When unstrained KBr (rock salt, Fm-3m) is measured, the band gap is 7.4 eV (mostly low-temperature values).
Q: What does DFT-r2SCAN give for potassium bromide (space group Fm-3m) (on the lattice of KCl)?
A: The theoretical band gap is 5.55 eV.

Q: What does DFT-PBEsol give for LiBGeSe4 (space group I-4)?
A: The E_f is -0.43 eV per atom.